Computed values

When Zn diffusion along the Cu(111)/N-terminated WC-type TaN(0001) coincidence interface (near-coincidence 4:3 cell, rotated through 30°, TaN layer under -0.6% and -0.6% in-plane strain) is calculated with RPBE (remark: the same calculation in r2SCAN missed its lab check; an idealized interface), the migration energy of the Zn–vacancy pair on Cu sites along [-101] is 0.42 eV and the migration energy of the Zn–vacancy pair on Cu sites along [1-21] is 0.42 eV.